Computed values

1. Al1 Ga1 N2 (space group R3m): DFT (PBEsol) unit-cell parameter a 3.139 Å, c-axis lattice parameter 15.37 Å, density 4.738 g/cc, average nearest-neighbor distance 1.905 Å, smallest interatomic separation 1.888 Å
2. Al1 Cl4 Cr3 O4, neutral point defect v_{Cr} (6-fold site) in a sheet, simulation box of 24 atoms: DFT (PBEsol) (remark: doubtful) electron affinity 6.09 eV